First-principles data

formula	space group	theory	remark	effective mass of electrons [m_0]
AgAlSnS4	I-4	r2SCAN+rVV10	-	0.29
FrBiF6	No. 148	hybrid DFT (HSE06)	-	1.06
ZnSnCl6	R-3	DFT (LDA)	-	0.40
Li2Ga2Se3S	No. 5	DFT (PBEsol)	-	0.25
Hf2Ru3Sn	No. 164	hybrid DFT (HSE06)	doubtful	0.40
SrZnTeO5	No. 15	DFT (r2SCAN)	-	0.36
GaAl3P3N	No. 25	DFT (r2SCAN)	-	0.23
Cs3NbSe3Te	No. 160	vdW-DF3-opt2	-	1.16
Rb3Ag2AuCl6	No. 12	DFT (r2SCAN)	-	0.67
Ca2MgPAs	No. 36	DFT (PBEsol)	-	0.34
Li2Tl2SSe3	No. 5	DFT (PBEsol)	-	0.17
LiGaSe2	No. 122	HISS+SOC	-	0.26